HSE06 gives S on O's site in alpha-quartz SiO2 [P3221] (charge +1, spin 1/2, about C1 symmetry, nucleus: O with 2 Si at 1.62 Å, 2.93 Å from the atom with the most spin) a ¹⁷O A-tensor eigenvalue of smallest magnitude of -5.63 MHz, an intermediate-magnitude principal value of the ¹⁷O hyperfine tensor of -5.69 MHz, a ¹⁷O A-tensor eigenvalue of largest magnitude of -16.8 MHz and a core correction A$_{1c}$ to the ¹⁷O Fermi-contact hyperfine coupling of 2.73 MHz.
HSE06 gives Sn on Hf's site next to interstitial H in monoclinic HfO2 [P21/c] (charge 0, spin 1/2, about C1 symmetry, nucleus: O with 3 Hf at 2.12 to 2.20 Å and 1 Sn at 2.24 Å, 2.24 Å from the atom with the most spin) (remark: this charge is never the stable one) a ¹⁷O A-tensor eigenvalue of smallest magnitude of -92.3 MHz, an intermediate-magnitude principal value of the ¹⁷O hyperfine tensor of -92.8 MHz, a ¹⁷O A-tensor eigenvalue of largest magnitude of -132 MHz and a core correction A$_{1c}$ to the ¹⁷O Fermi-contact hyperfine coupling of 9.43 MHz.